Computed values

Mg3PbF8 (Pm-3m) by SevenNet-0 (machine-learned potential) => volume 12.2 Å³ per atom
ZrGeSiO6 (P2) by rigid-ion Morse (force field) => lowest optical phonon at the zone centre (negative if imaginary) -38.70 cm⁻¹